Simulation summary

At the r²SCAN level, AlNi (Pm-3m, No. 221) (uniaxial tension along [111] superimposed on a constant hydrostatic pressure of 4 GPa, other stress components relaxed, stress and strain relative to the hydrostatic state) (remark: past the first instability in r2SCAN) shows a true tensile stress (at 15% tensile strain) of 26.3 GPa, a true tensile stress (at 17.5% tensile strain) of 27.3 GPa, a true tensile stress (at 20% tensile strain) of 28.0 GPa, a true tensile stress (at 22.5% tensile strain) of 28.4 GPa, a true tensile stress (at 25% tensile strain) of 28.5 GPa and a true tensile stress (at 27.5% tensile strain) of 28.4 GPa.